Simulation summary

crystal & symmetry & case & method & theoretical lowest direct bandgap [eV] \\
\hline
Al$_2$SiTe & I$\bar{4}$2d & (110) surface, 10.5 Å film & r²SCAN+SOC & 0.998 \\